Simulation summary

[r2SCAN+rVV10] Tl2Ca3Cl8 (C2/m): electron band mass = 2.10 m_0